Relaxed structures from a DFT study of CH3 adsorbed on Ir(100)

They can include metastable forms and reference structures, such as a clean host or a free molecule. Learned potentials proposed many of the starting structures, and made any amorphous part.

A slab (CH3Ir80), relaxed in rev-vdW-DF2 with the first 48 atoms held:
84
Lattice="10.9144 0 0 0 10.9144 0 0 0 22.5" pbc="T T F"
Ir 0 0 6
Ir 2.729 0 6
Ir 5.457 0 6
Ir 8.186 0 6
Ir 0 2.729 6
Ir 2.729 2.729 6
Ir 5.457 2.729 6
Ir 8.186 2.729 6
Ir 0 5.457 6
Ir 2.729 5.457 6
Ir 5.457 5.457 6
Ir 8.186 5.457 6
Ir 0 8.186 6
Ir 2.729 8.186 6
Ir 5.457 8.186 6
Ir 8.186 8.186 6
Ir 1.364 1.364 7.929
Ir 4.093 1.364 7.929
Ir 6.822 1.364 7.929
Ir 9.55 1.364 7.929
Ir 1.364 4.093 7.929
Ir 4.093 4.093 7.929
Ir 6.822 4.093 7.929
Ir 9.55 4.093 7.929
Ir 1.364 6.822 7.929
Ir 4.093 6.822 7.929
Ir 6.822 6.822 7.929
Ir 9.55 6.822 7.929
Ir 1.364 9.55 7.929
Ir 4.093 9.55 7.929
Ir 6.822 9.55 7.929
Ir 9.55 9.55 7.929
Ir 0 0 9.859
Ir 2.729 0 9.859
Ir 5.457 0 9.859
Ir 8.186 0 9.859
Ir 0 2.729 9.859
Ir 2.729 2.729 9.859
Ir 5.457 2.729 9.859
Ir 8.186 2.729 9.859
Ir 0 5.457 9.859
Ir 2.729 5.457 9.859
Ir 5.457 5.457 9.859
Ir 8.186 5.457 9.859
Ir 0 8.186 9.859
Ir 2.729 8.186 9.859
Ir 5.457 8.186 9.859
Ir 8.186 8.186 9.859
Ir 1.363 1.366 11.817
Ir 4.095 1.366 11.817
Ir 6.825 1.361 11.835
Ir 9.546 1.36 11.836
Ir 1.366 4.095 11.816
Ir 4.091 4.095 11.816
Ir 6.82 4.091 11.817
Ir 9.552 4.091 11.817
Ir 1.366 6.82 11.816
Ir 4.091 6.82 11.816
Ir 6.82 6.823 11.817
Ir 9.552 6.823 11.817
Ir 1.363 9.549 11.817
Ir 4.095 9.548 11.817
Ir 6.825 9.554 11.835
Ir 9.546 9.555 11.836
Ir 0.018 0 13.638
Ir 2.73 0 13.637
Ir 5.441 0 13.639
Ir 0.005 2.733 13.639
Ir 2.729 2.729 13.639
Ir 5.453 2.733 13.638
Ir 8.186 2.745 13.638
Ir 0.001 5.457 13.639
Ir 2.729 5.457 13.64
Ir 5.457 5.457 13.639
Ir 8.186 5.457 13.637
Ir 0.005 8.181 13.639
Ir 2.729 8.185 13.639
Ir 5.453 8.181 13.638
Ir 8.186 8.169 13.638
Ir 8.185 0 13.711
C 8.186 0.001 15.822
H 9.226 0.029 16.178
H 7.644 0.888 16.178
H 7.692 10.002 16.179

A slab (CH3Ir80), relaxed in rev-vdW-DF2 with the first 48 atoms held:
84
Lattice="10.9144 0 0 0 10.9144 0 0 0 22.5" pbc="T T F"
Ir 0 0 6
Ir 2.729 0 6
Ir 5.457 0 6
Ir 8.186 0 6
Ir 0 2.729 6
Ir 2.729 2.729 6
Ir 5.457 2.729 6
Ir 8.186 2.729 6
Ir 0 5.457 6
Ir 2.729 5.457 6
Ir 5.457 5.457 6
Ir 8.186 5.457 6
Ir 0 8.186 6
Ir 2.729 8.186 6
Ir 5.457 8.186 6
Ir 8.186 8.186 6
Ir 1.364 1.364 7.929
Ir 4.093 1.364 7.929
Ir 6.822 1.364 7.929
Ir 9.55 1.364 7.929
Ir 1.364 4.093 7.929
Ir 4.093 4.093 7.929
Ir 6.822 4.093 7.929
Ir 9.55 4.093 7.929
Ir 1.364 6.822 7.929
Ir 4.093 6.822 7.929
Ir 6.822 6.822 7.929
Ir 9.55 6.822 7.929
Ir 1.364 9.55 7.929
Ir 4.093 9.55 7.929
Ir 6.822 9.55 7.929
Ir 9.55 9.55 7.929
Ir 0 0 9.859
Ir 2.729 0 9.859
Ir 5.457 0 9.859
Ir 8.186 0 9.859
Ir 0 2.729 9.859
Ir 2.729 2.729 9.859
Ir 5.457 2.729 9.859
Ir 8.186 2.729 9.859
Ir 0 5.457 9.859
Ir 2.729 5.457 9.859
Ir 5.457 5.457 9.859
Ir 8.186 5.457 9.859
Ir 0 8.186 9.859
Ir 2.729 8.186 9.859
Ir 5.457 8.186 9.859
Ir 8.186 8.186 9.859
Ir 1.362 1.362 11.83
Ir 4.082 1.372 11.833
Ir 6.823 1.367 11.823
Ir 9.556 1.367 11.828
Ir 1.362 4.095 11.83
Ir 4.082 4.085 11.833
Ir 6.823 4.09 11.823
Ir 9.556 4.09 11.828
Ir 1.366 6.823 11.811
Ir 4.101 6.82 11.81
Ir 6.823 6.821 11.817
Ir 9.547 6.821 11.812
Ir 1.366 9.549 11.811
Ir 4.101 9.551 11.81
Ir 6.823 9.551 11.817
Ir 9.547 9.551 11.812
Ir 5.472 2.729 13.644
Ir 8.193 2.729 13.645
Ir 2.734 5.485 13.632
Ir 5.46 5.461 13.641
Ir 8.186 5.46 13.641
Ir 10.912 5.48 13.632
Ir 0.001 8.186 13.634
Ir 2.731 8.186 13.632
Ir 5.458 8.186 13.637
Ir 8.188 8.186 13.636
Ir 2.734 10.886 13.632
Ir 5.46 10.911 13.641
Ir 8.186 10.912 13.641
Ir 10.912 10.891 13.632
Ir 2.766 2.729 13.717
Ir 10.913 2.729 13.705
C 1.144 2.73 15.468
H 2.345 2.727 15.513
H 0.933 1.815 16.039
H 0.935 3.645 16.038
